First-principles data

Ga3AlP2N2 (Cmm2) was studied in PET-OMAD-S (machine-learned potential) (remark: without LO-TO splitting), where its highest zone-center phonon equals 547 cm⁻¹.

Within HSE06+D3, AuClS₂ (C222₁) (remark: without LO-TO splitting) is found to have a highest zone-center phonon of 668 cm⁻¹.

Within PBEsol, Hg₂SeTe₃Zn₂ (P3m1) (-0.8% equibiaxial strain in (101̄0)) (remark: without LO-TO splitting) is found to have a highest zone-center phonon of 189 cm⁻¹.

Within HSE06, AlBP₂ (P4̄m2) (with the lattice vectors of AlBAs₂) (remark: without LO-TO splitting) is found to have a highest zone-center phonon of 644 cm⁻¹.

Within PBEsol, Cd₅S₂SeTe₂ (R3m) (remark: without LO-TO splitting) is found to have a highest zone-center phonon of 282 cm⁻¹.

CdNa₂Se₄Si (I4̄) was studied in r²SCAN (remark: without LO-TO splitting), where its highest zone-center phonon equals 415 cm⁻¹.

GaMnNi₂ (P4/mmm) (with the lattice vectors of MnIr₂Ga) was studied in SevenNet-0 (machine-learned potential) (remark: doubtful: it relaxed to a cell whose proportions differ from the given one's by over 8%; without LO-TO splitting), where its highest zone-center phonon equals 194 cm⁻¹.

Within PET-MAD-S 1.6+D3(BJ) (machine-learned potential), Mg₂PbSb₄Si (I4̄) (remark: without LO-TO splitting) is found to have a highest zone-center phonon of 330 cm⁻¹.

Within optB88-vdW, CdPbS₂ (P4/mmm) (remark: without LO-TO splitting) is found to have a highest zone-center phonon of 169 cm⁻¹.

HfMgPtZn (F4̄3m) was studied in optPBE-vdW (remark: without LO-TO splitting), where its highest zone-center phonon equals 256 cm⁻¹.

Ag2In (Cmcm) (+0.75% biaxial strain in the (001) plane) was studied in HSE06 (remark: without LO-TO splitting), where its highest zone-center phonon equals 154 cm⁻¹.

AsNa₂Rb (R3̄m) was studied in BEEF-vdW (remark: without LO-TO splitting), where its highest zone-center phonon equals 170 cm⁻¹.